DFT results

Calculations on NbSe4Ti [P-3m1, #164] with rev-vdW-DF2 (remark: without LO-TO splitting) yield a highest zone-center phonon frequency of 314 cm-1.
With vdW-DF3-opt2, we obtain for GaHfSe [P4/nmm, #129] a formation energy of -0.90 eV/atom.